Calculated properties

At the r²SCAN+rVV10 level, TiN(001) on Ti2N(110) (anti-rutile structure) shows a separation work of 2.14 J m⁻², a work of adhesion (capped at twice the metal surface energy) of 2.14 J m⁻², an equilibrium contact angle of 78 deg and an interface spacing of 2.01 Å.
At the r²SCAN+rVV10 level, Pm-3m NiAl(110) on P42/mnm MoO2(100) shows an ideal work of separation (W_sep) of 1.37 J m⁻², a smallest cross-interface atomic separation of 1.77 Å and a contact potential V_c of -1.24 eV.
At the HSE06 with r²SCAN's spin-orbit shift level, In2Se3-tet on WTe2 shows a calculated band gap E_g of the bottom layer of 1.139 eV and a calculated band gap E_g of the top layer of 1.504 eV.
According to DFT-r2SCAN, EuSi2 on diamond(111) has an interfacial energy γ of 3.21 J m⁻².
At the r²SCAN+rVV10 level, hexagonal Ru₂B₃(10-10) on top of zircon-type HfSiO₄(100) (remark: this method failed a lab check: work of separation) shows an ideal work of separation (W_sep) of 1.31 J m⁻².
According to r²SCAN+rVV10, Fm-3m CsH(110) on Fd-3m La2Hf2O7(110) has an ideal work of separation (W_sep) of 0.67 J m⁻², a smallest cross-interface atomic separation of 2.01 Å and an interface dipole of -0.90 eV.
At the HSE06+SOC level, In0.9375Al0.0625As0.5P0.5/InAs0.375P0.625 on InAs0.375P0.625(001) shows a conduction band step from the first layer to the second layer of -0.028 eV, a valence band step from the second layer to the first layer of 0.016 eV, a calculated band gap E_g of the first layer of 0.952 eV and a calculated band gap E_g of the second layer of 0.940 eV.
According to r²SCAN with HSE06 band edges, TiTe on ZnO(10-10) (remark: this method failed its lab check) has a Schottky barrier Φ_n of -0.43 eV and a Schottky barrier Φ_p of 2.93 eV.
At the r²SCAN+rVV10 level, bct In(101) on top of 4H-CdBr₂(0001) [4H polytype] shows a smallest cross-interface atomic separation of 3.70 Å and an interface dipole of -0.06 eV.
At the r²SCAN+rVV10 with HSE06 band edges level, Ccce AuSn4(001) on Pnma LaBO3(011) (remark: this method failed a lab check: a barrier's change between two metals on one substrate) shows a Schottky barrier Φ_n of 4.02 eV and a Schottky barrier Φ_p of 2.71 eV.
According to r²SCAN+rVV10 with HSE06 band edges, the C49 ZrSi₂(021)/trigonal Mg₃Sb₂(10-11) interface (remark: this method failed a lab check: a barrier's change between two metals on one substrate) has a Schottky barrier Φ_n of 0.33 eV and a Schottky barrier Φ_p of 0.19 eV.
At the r²SCAN+rVV10 level, the Ag(111)/C(0001) (graphite type) interface (remark: this method failed its lab check) shows a separation work of 0.48 J m⁻², a work of adhesion (capped at twice the metal surface energy) of 0.48 J m⁻² and an equilibrium contact angle of 128 deg. Measurements on Ag on C (graphite) find a work of adhesion of 0.255 J/m² (1253 K, liquid metal, wetting angle).
At the r²SCAN+rVV10 level, Fddd TiGe2(111) on P63/mmc MoTe2(0001) (remark: this method failed a lab check: work of separation) shows an ideal work of separation (W_sep) of 0.39 J m⁻².
At the r²SCAN+rVV10 level, the RuAl(110)/B-terminated rhenium diboride-structured ReB₂(0001) interface shows a separation work of 3.68 J m⁻², a work of adhesion (capped at twice the metal surface energy) of 3.68 J m⁻², an equilibrium contact angle of 69 deg and an interface spacing of 1.63 Å.
According to r²SCAN+rVV10 with HSE06 band edges, the Pb(001)/ZrO2-terminated cubic perovskite-structured BaZrO₃(001) interface has a Schottky barrier Φ_n of 1.85 eV.
At the r²SCAN+rVV10 with HSE06 band edges level, orthorhombic Zn₂SnO₄(100) [spinel (110)] with an orthorhombic InOF(101) overlayer shows a valence band step from the substrate to the film of -0.54 eV and a conduction band step from the substrate to the film of -0.21 eV.
At the r²SCAN+rVV10 level, hexagonal CuAlO₂(11-20) on top of hexagonal AlN(11-20) shows an ideal work of separation (W_sep) of 2.10 J m⁻², a smallest cross-interface atomic separation of 1.88 Å and an interface dipole of -0.04 eV.
At the HSE06 with r²SCAN's spin-orbit shift level, monolayer MoₓW₁₋ₓSe₂ (x = 0.75) stacked on monolayer SnS shows a calculated band gap E_g of the bottom layer of 2.126 eV and a calculated band gap E_g of the top layer of 1.776 eV.
At the r²SCAN+rVV10 level, monolayer WSi2N4 on ZrC(100) shows a W_ad (unrelaxed) of 0.400 J m⁻², an interface distance d of 3.35 Å, a work function Φ of the contact of 4.002 eV and a vacuum level with the sheet relative to that without it of -0.411 eV.
At the HSE06+SOC level, the CdS/ZnSe₁₋ₓTeₓ (x = 0.1875) heterojunction, (001) orientation, at the in-plane lattice constant of Cd₀.₃₇₅Mg₀.₆₂₅S shows a conduction band step from the first layer to the second layer of 0.806 eV, a valence band step from the second layer to the first layer of -0.859 eV, a calculated band gap E_g of the first layer of 2.072 eV and a calculated band gap E_g of the second layer of 2.019 eV.
At the r²SCAN+rVV10 with HSE06 band edges level, triclinic HfZrO₄(001) [baddeleyite (001)] with a cubic Rb₂PbCl₆(100) overlayer shows a valence band step from the substrate to the film of -0.31 eV and a conduction band step from the substrate to the film of -3.40 eV.
At the r²SCAN+rVV10 with HSE06 band edges level, the B1 ThSe(100)/orthorhombic Ba₂In₂O₅(100) interface (remark: this method failed a lab check: a barrier's change between two metals on one substrate) shows a Schottky barrier Φ_n of 1.65 eV and a Schottky barrier Φ_p of 0.53 eV.
According to r²SCAN+rVV10 with HSE06 band edges, monolayer BiOI on Pb(100) (remark: this method failed a lab check: a barrier's change between two contacts, against spectra) has a Schottky barrier Φ_p of 2.468 eV.
At the r²SCAN with HSE06 band edges level, the HfRh₃–4H-SiC(000-1) interface (remark: this method failed its lab check) shows a Schottky barrier Φ_n of 1.46 eV and a Schottky barrier Φ_p of 1.68 eV.
According to r²SCAN+rVV10 with HSE06 band edges, Pmmn Cu3Sn(001) on P-3m1 CaZn2As2(10-11) (remark: this method failed a lab check: a barrier's change between two metals on one substrate) has a Schottky barrier Φ_n of 1.12 eV and a Schottky barrier Φ_p of 0.10 eV.
According to r²SCAN+rVV10, P63/mmc Hf(0001) on Fm-3m LuS(100) has an ideal work of separation (W_sep) of 2.21 J m⁻², a smallest cross-interface atomic separation of 2.66 Å and a contact potential V_c of 2.23 eV.
According to DFT-r2SCAN, the TaCr₂–InGaAs₂(001) interface has an interfacial energy γ of 0.85 J m⁻².
At the DFT-r2SCAN level, crystalline W₃Al on top of a-Al₂O₃, interfacial oxygen 4.5 nm⁻² (remark: a learned potential made the glass) shows a Φ_m of the separated electrode of 4.976 eV and a W_sep (unrelaxed) of 1.886 J m⁻².
At the r²SCAN+rVV10 with HSE06 band edges level, Pbcn W2C(101) on Pm-3m CsBr(110) (remark: this method failed a lab check: a barrier's change between two metals on one substrate) shows a Schottky barrier Φ_n of 1.36 eV and a Schottky barrier Φ_p of 4.20 eV.
At the r²SCAN+rVV10 level, Pm-3m YPd3(110) on I41/amd CaCrO4(101) (remark: this method failed a lab check: work of separation) shows an ideal work of separation (W_sep) of 1.84 J m⁻².
At the DFT-r2SCAN level, crystalline Hf₃YN₄ on top of a-Al₂O₃, interfacial oxygen 7 nm⁻² (remark: a learned potential made the glass; this method failed its lab check) shows an effective work function of 4.693 eV.
According to r²SCAN with HSE06 band edges, PdSn3 on H-terminated diamond(110) (remark: this method failed its lab check) has a Schottky barrier Φ_n of 4.87 eV and a Schottky barrier Φ_p of 0.43 eV.